Simulation summary

[r2SCAN meta-GGA] orthorhombic intermetallic LaRuGa in Pnma, orthorhombic: ρ × λ (worst axis) = 28.1 ×10⁻¹⁶ Ω m²